| Formula | Space group | Case | Functional | Result |
|---|---|---|---|---|
| Cd0.375Zn0.625GeAs2 | I-42d | random alloy | r2SCAN+rVV10 | alloy mixing energy E_mix 7.7 meV atom⁻¹; regular-solution interaction parameter 0.131 eV per shared site; density 5.46 g/cm3; relative volume deviation from Vegard's law 0.0 % |
| BaNi0.25Co0.75O3 | No. 194 | random alloy | r2SCAN+U | alloy mixing energy E_mix -0.2 meV atom⁻¹; regular-solution interaction parameter -0.006 eV per shared site; spin magnetisation per atom 0.15 μB/atom; density 6.10 g/cm3; relative volume deviation from Vegard's law 0.5 % |